formula & system & theory & r$_{min}$(B–O), charge state q = +1 [Å] & r$_{min}$(B–O), charge state q = -1 [Å] & r$_{min}$(B–O), charge state q = -2 [Å] & r$_{min}$(B–O), charge state q = -3 [Å] \\
\hline
zircon-type ZrSiO$_4$ & interstitial B (B$_{i}$) & DFT-r2SCAN & 1.40 & 1.34 & 1.42 & 1.45 \\